Simulation summary

With scalar-relativistic r2SCAN, we obtain for a pair of neutral P and Sc atoms in vacuum (lowest-energy electronic state found) a HOMO level at 0.45 Å separation of -3.19 eV, a HOMO level at 0.5 Å separation of -3.60 eV, a HOMO level at 0.6 Å separation of -4.17 eV, a HOMO level at 0.7 Å separation of -3.83 eV, a HOMO level at 0.8 Å separation of -4.56 eV and a HOMO level at 0.9 Å separation of -2.93 eV.
With RPBE//rev-vdW-DF2, we obtain for the elementary step CCHCCHCHCC* + * → CCHCHCCHC* + C* on Ru(0001) an ETS − EIS, with the adsorbed reactant as initial state of 1.17 eV.
With RPBE + dilute-defect thermodynamics with r2SCAN vibrations, we obtain for interstitial Nb in NbSi2 [P6222] (Nb-Si dumbbell on Si's site, oriented about ⟨2-12⟩) (remark: not checked against measurements) a log₁₀ of the thermal-equilibrium defect concentration per lattice site at 400 °C at exact stoichiometry of -39.5, a base-10 logarithm of the equilibrium number of defects per lattice site at 400 °C in off-stoichiometric material with 0.2 at.% excess niobium of -26.3 and a base-10 logarithm of the equilibrium number of defects per lattice site at 400 °C in off-stoichiometric material with 0.2 at.% excess silicon of -52.0.
Calculations on trimethylaluminium adsorbed on bare molybdenum(110) (surface cell area 1.12 nm², p = 10 Pa) with transition-state theory on rev-vdW-DF2//r2SCAN+rVV10 (remark: this method missed its lab check on desorption; a lower, reacted state exists) yield a log10(equilibrium coverage) of the molecularly adsorbed species at 250 °C, as a fraction of sites and with reactions neglected of 0.0.
Calculations on La3Pd4Si4 [Immm] (r2SCAN structure, axes a < b < c) with HSE06 + Boltzmann transport with a constant mean free path (remark: the same calculation in r2SCAN missed its lab check; so anisotropic that a polycrystal's value can lie far from the mean) yield an ordinary RH at 295 K (H ∥ a, low-field limit, negative if electron-like) of 2.91 ×10⁻¹⁰ m³/C, an ordinary Hall coefficient for B ∥ b and ωcτ ≪ 1 at 295 K (RH < 0 for electrons) of 1.62 ×10⁻¹⁰ m³/C, an ordinary Hall resistivity per unit field ρH/B at 295 K for weak B along c (negative for electron-like conduction) of -0.614 ×10⁻¹⁰ m³/C and a 295 K ordinary Hall coeff. (low field, avg. over directions, − for electrons, + for holes) of 1.31 ×10⁻¹⁰ m³/C.
Calculations on one NH3 molecule on free-standing graphene with a six-atom hole (one ring) (in the van der Waals well) with r2SCAN+rVV10 (remark: the molecule can also react with the sheet) yield a center-of-mass distance from the midplane of the sheet of 1.87 Å, an in-plane separation between the molecular center of mass (COM) and the center of the defect of 0.17 Å, an angle between the line from the molecule's N to the mean of its H and the normal that points away from the sheet of 103 degrees, a net Bader charge on the molecule of 0.01 e, a shortest interatomic distance between the molecule's nitrogen and the sheet's carbon of 3.29 Å and a shortest interatomic distance between the molecule's hydrogen and the sheet's carbon of 2.99 Å.
Calculations on SiH3OH_ads → SiH2OH_ads + H_ads on silicon-terminated Mo3Si(110) with rev-vdW-DF2 (remark: not checked against measurements) yield a reaction energy with each species adsorbed separately of 0.20 eV.
With PBEsol ΔSCF on r2SCAN+rVV10 geometries, we obtain for an F atom (bonded to Si of the surface) of reacted NF3 (split into N2 (with N from the slab, with no bond to the surface), 2 × F (on Si) and HF (with H from the slab, with no bond to the surface)) on amorphous Si3N4 with areal densities of 4.3 × 10¹⁴ NH2/cm² and 4.3 × 10¹⁴ NH/cm² (adsorbed at an areal density of 0.86/nm²) (remark: not checked against measurements; one small patch, and a learned potential made the glass; the surface is metastable, as it has a lower form; other products may be lower) a ΔBE(F 1s) vs. F bonded to N in NF3(g) of -4.83 eV.
Calculations on the gas-phase reaction ZnBr2 + HF → ZnFBr + HBr with ωB97M-V//PBE0-D3(BJ) (remark: not checked against measurements) yield a reaction enthalpy at 298 K of 73.2 kJ mol⁻¹, a ΔG (298 K, 1 bar) of 70 kJ mol⁻¹, a ΔG (500 K, 1 bar) of 67 kJ mol⁻¹ and a ΔG (700 K, 1 bar) of 64 kJ mol⁻¹.
Calculations on the reaction Si-O + H2 → Si-H + H-O of one molecule with one Si-O bond in amorphous silicon oxycarbide with 9% C and no H (modelled as Si42C10O64) (at one 1.7 Å bond picked for a low transition state, with the attacked Si bonded to 3 O and 1 C, and the leaving O to 2 Si at an angle of 125° to the bond) with r2SCAN+rVV10 (remark: not checked against measurements; the glass is a bond-switching model) yield a pre-reactive complex energy relative to the separated reactants (free molecule and empty glass) of -0.12 eV.
Calculations on wurtzite AlN with Sc on 25% of the cation sites (stress-free, one quasi-random Al36Sc12N48 cell) with DFT (PBEsol) yield a √(C33^D/ρ) of 9.02 km/s.
Calculations on interstitial H (charge 0; as H on metal; nearest metals Ga at 1.8 Å, Ga at 1.9 Å, Ga at 2.4 Å, Ga at 2.9 Å and Ga at 3.0 Å) in amorphous form of Ga2O3 with DFT (r2SCAN) (remark: not checked against measurements; a learned potential made the glass; the structure isn't a minimum in HSE06; this form is never the stable one in HSE06) yield a second-moment width √M2 of the full In, Ga and H ESR hyperfine envelope of 16.5 mT, a root-mean-square width of the entire electron spin resonance spectrum arising from indium, gallium and hydrogen hyperfine interactions (neglecting the nucleus that broadens it most) of 6.9 mT and a spin-density participation ratio normalised to a cell of about 180 atoms of 0.029.
Calculations on an O atom (bonded to 2 In and 1 Ga; 3.97 Å from the defect) at interstitial H (charge +1; as a hydroxyl; nearest metals Ga at 2.4 Å, In at 2.5 Å, Zn at 2.8 Å, Ga at 2.9 Å and In at 3.4 Å) in amorphous In-Ga-Zn oxide (In:Ga:Zn = 2:2:1) with LAK on r2SCAN geometries (remark: such values missed their lab check; a learned potential made the glass) yield a ¹⁷O QCC (C_Q) of 5.51 MHz.
Calculations on the reaction Cu(dmap)2* → Cu(CH3N(CH3)CH2CH(CH2)O)(dmap)* + H* on Al-terminated θ-CuAl2(001) precovered with 1.6 dmap per nm² (1.83 nm² cell, dmap: 1-dimethylamino-2-propoxide) with optB88-vdW//rev-vdW-DF2 (remark: the same calculation in rev-vdW-DF2 missed its lab check on clean surfaces' barriers; the surface itself rearranges; the layer rearranges into a higher form than its reference, and a lower one may exist; a lower path, on which other bonds change too, may exist; it binds differently on the clean surface) yield a change in transition-state energy from the clean surface, with both energies relative to the gas of 1.73 eV.
With rev-vdW-DF2//r2SCAN+rVV10, we obtain for the reaction O-H* + CoCp2 → O-Co(C5H5)* + CpH (CoCp2 = bis(cyclopentadienyl)cobalt) at a full inhibitor layer of bis(dimethylamino)dimethylsilane (bound by SiMe2(NMe2)2 + H* → SiC4H12N* + C2H7N; 2.1 per nm²) on a-SiO2 with a surface OH coverage of 4.1 per nm² (simulation cell cross-section 1.45 nm²) (remark: not checked against measurements; one patch of a glass that a learned potential made; the slab has a lower form) a transition-state energy referenced to the reactants at infinite separation of 2.04 eV, an activation barrier relative to the adsorbed state of 2.73 eV, a change in transition-state energy due to the inhibitor (inhibited − uninhibited, most favorable site on each) of 2.09 eV, a reaction energy from the separated reactants to the adsorbed products of 0.63 eV and a net reaction energy with reactants and products at infinite separation of 1.28 eV.
Calculations on acetylacetone (enol) adsorbed on bare AlN(10-10) (coverage 1.08 per nm², intact) with r2SCAN+rVV10 (remark: at best metastable, as a reacted form is lower in r2SCAN+rVV10) yield a shortest adsorbate–surface O–Al distance of 1.76 Å, a shortest adsorbate–surface C–N distance of 1.46 Å, a maximum change in C–O bond length upon adsorption of 0.262 Å, a largest C-C bond length change, adsorbed minus free molecule of 0.127 Å and a maximum change in O–H bond length upon adsorption of -0.071 Å.
With DFT (r2SCAN), we obtain for a substitutional thorium impurity at the Σ5 (210)[001] symmetric tilt grain boundary in face-centered cubic iridium (GB coverage of one Th atom per 0.17 nm², uniaxial strain along the GB normal at 0 K with no lateral strain, 30-site bicrystal supercell, shortest dimension 3.9 Å, 13 Å between GBs, zero strain at the solute-free bicrystal length, positive in tension) a σn at ε = 15.75% of 23.6 GPa, a σn at ε = 16.5% of 20.3 GPa and a σn at ε = 18% of 18.2 GPa.
With HSE06 on r2SCAN geometries, we obtain for an O atom (bonded to 1 In and 2 Ga; 2.46 Å from the defect) at an O vacancy holding one H (charge -1; as H on metal; the missing O was bonded to 2 In and 1 Ga; nearest metals Zn at 1.5 Å, In at 1.9 Å, Zn at 2.1 Å, Zn at 2.6 Å and Ga at 3.0 Å) in amorphous InGaZnO4 (cooled at 270 K/ps) (remark: such values missed their lab check; a learned potential made the glass; metals trap two of the electrons, and in HSE06 such forms are almost never as stable as charge +1; includes a lasting rearrangement of the glass) a ¹⁷O QCC (C_Q) of 4.83 MHz.
With PBE0-D3(BJ)//ωB97X-D3(BJ), we obtain for the F-loss channel forming CFICF⁻ in DEA to gaseous C2F3I (parent molecule: trifluoroiodoethylene) (remark: not checked against measurements) a 0 K thermochemical limit for the reaction of 2.79 eV.
Calculations on a defect pair of F incorporated on the O sublattice and N incorporated on the O sublattice in α-aluminium oxide [R-3c] (lowest-energy configuration for each charge state) with DFT (r2SCAN) (remark: the pair may not be bound; its two charges lie on unlike sites or axes; not checked against measurements) yield a (2+/+) double donor level above the valence band of 0.00 eV, a pressure coefficient of the (+2/+1) transition level relative to the valence band maximum of -15 meV/GPa and a d(EC − ET)/dp, +2/+1 level of 64 meV/GPa.
Calculations on polar orthorhombic (Pca21) Hf0.5Zr0.5O2 with Y on 6.25% of the cation sites and Ta on 6.25% of the cation sites ((001) film at 0% biaxial strain, one quasi-random Hf14Zr14Y2Ta2O64 cell) with r2SCAN+rVV10 yield a Q_Bader(Y), mean of 2.25 e, a Q_Bader(Hf), mean of 2.73 e, a Q_Bader(Zr), mean of 2.69 e, a Q_Bader(Ta), mean of 3.04 e and a Q_Bader(O), mean of -1.35 e.
Calculations on a vacancy on the Zr sublattice in zirconium orthosilicate [I4_1/amd] (charge -3, spin 1/2, about Cs symmetry, nucleus: Zr with 8 O at 2.10 to 2.31 Å, 4.22 Å from the atom with the most spin) with DD-PBE0 on HSE06 geometries (remark: this charge is never the stable one; the state is in doubt; the isotropic part lacks core polarization) yield a ⁹¹Zr anisotropic hyperfine coupling constant b (A∥ = a + 2b) of -0.14 MHz.
With r2SCAN+rVV10, we obtain for a regular Al-O bond near the interface of amorphous Al2O3 on β-Ga2O3(-201) (1.7 Å into the amorphous Al2O3 from interface 1, total charge 0, reaction: among the atoms of Al-O + H2, a step that breaks Al-O and forms Al-H) (remark: one path at one site in one model; an end point may not be fully relaxed; the path dips below its start; not checked against measurements) an energy change from the isolated neutral site and gaseous H2 to the initial state of 2.24 eV.
Calculations on anatase TiO2 (100) (bulk I41/amd, free-standing slab, 12 cation layers) (before adsorption) with r2SCAN+rVV10 (remark: not checked against measurements) yield an average bond length of 2-fold coordinated O at the surface with the higher vacuum level of 1.83 Å, an average Bader charge of O bonded to 2 cations at the surface with the higher vacuum level of -1.03 e, an average bond length of 3-fold coordinated O at the surface with the higher vacuum level of 2.00 Å and an average Bader charge of O bonded to 3 cations at the surface with the higher vacuum level of -1.25 e.
With r2SCAN on HSE06 geometries, we obtain for Zr at an interstitial site in diamond cubic elemental silicon [Fd-3m] (charge +2, spin 1, about C3v symmetry, nucleus: Si with 4 Si at 2.33 to 2.36 Å, 4.85 Å from the atom with the most spin, mean of 3 alike) a Voronoi atomic spin population ρ of 0.013 electrons.
Calculations on hydrolytic Si–N scission by the acid H3O⁺(aq) in a Si(NHSiH3)2(NH2)-NHSiH3 cluster representing silicon nitride (explicit solvation by 3 further H2O, 1 mol dm⁻³ etchant, by an associative mechanism) with ωB97M-V/SMD//B3LYP-D4 (remark: this method missed its lab check; ωB97M-V's Si-N barriers are far below those from measured etch rates) yield a largest free energy barrier at 25 °C measured from the reactants or any preceding minimum of 32.9 kJ mol⁻¹, a log10 of the Eyring rate constant per bond (s⁻¹) at 25 °C and 1 M etchant of 7.0 and a log_10 of the second-order transition-state theory rate constant per bond in M⁻¹ s⁻¹ (25 °C, dilute limit) of 9.6.
Calculations on the gas-phase reaction HfI4 + Si(OOH)(OSiH3)3 → Hf(OOSi(OSiH3)3)I3 + HI (second reactant: a molecular model of a hydroperoxide; surface modeled: silica) with ωB97M-V//ωB97X-D3(BJ) (remark: another of the model's groups binds in the highest saddle, which may lie too low) yield an Eckart tunnelling correction κ for the highest-energy TS at 100 °C of 1, an Eckart tunnelling correction κ for the highest-energy TS at 200 °C of 1, an Eckart tunnelling correction κ for the highest-energy TS at 300 °C of 1 and an Eckart tunnelling correction κ for the highest-energy TS at 400 °C of 1.
Calculations on a free-standing (011) film of 8 cation layers cut from polar orthorhombic (Pca21) HfO2 (polar axis c, with 1 × (OH⁻ added on the positive face and H⁺ added on the negative face) per 37 Å² cell) with r2SCAN+rVV10 (remark: not checked against measurements) yield an average bond length in cation layer 1 from the positive polar surface of 2.074 Å, an average bond length in cation layer 2 from the positive polar surface of 2.126 Å, an average bond length in cation layer 3 from the positive polar surface of 2.134 Å, an average bond length in cation layer 4 from the positive polar surface of 2.131 Å, an average bond length in cation layer 5 from the positive polar surface of 2.130 Å and an average bond length in cation layer 6 from the positive polar surface of 2.129 Å.
With DFT (PBEsol), we obtain for Pt_2 cluster on the clean ZrN(100) surface (lowest-energy geometry found, no chemical reaction with the support) (remark: the same calculation in r2SCAN+rVV10 missed its lab check; the program warned about an electronic state) a binding energy per atom relative to free atoms (positive = bound) of 5.35 eV.
Calculations on gaseous TiO (name: titanium monoxide) with ωB97X-D3(BJ) yield a net atomic charge of titanium in the Hirshfeld scheme of 0.45 e, a net atomic charge of oxygen in the Hirshfeld scheme of -0.45 e, an integrated spin density on the Ti atom (Hirshfeld partitioning) of 2.06 and an integrated spin density on the O atom (Hirshfeld partitioning) of -0.06.
Calculations on the reaction [C4H8O]H* + MoO2Cl2 → [C4H8O]MoOCl2(OH)* at a full inhibitor layer of butanal (bound by butanal + H* → C4H9O*; 3.0 per nm²), less one molecule per cell, on hydroxylated monoclinic ZrO2(-111) with 4.5 bridging OH nm⁻² (simulation cell cross-section 1.33 nm²) with HSE06-D3(BJ)//r2SCAN+rVV10 (remark: not checked against measurements) yield a transition-state energy referenced to the reactants at infinite separation of -0.03 eV, an activation barrier relative to the adsorbed state of 2.48 eV and a reaction energy from the separated reactants to the adsorbed products of -0.11 eV.
With r2SCAN+rVV10, we obtain for rutile TiO2 with 1 Ge for Ti in 8 formula units ((110) film clamped to the lattice of MoO2, space group Cm, the ideal rutile cell's axes a ≤ b) (remark: not checked against measurements; for one orientation of the dopants) a cell length a of 4.730 Å, a unit cell parameter b of 4.730 Å, a lattice parameter c of 2.781 Å, a cell volume per formula unit of 31.06 Å3 and a largest absolute difference between a cell angle and 90° of 2.7 degrees.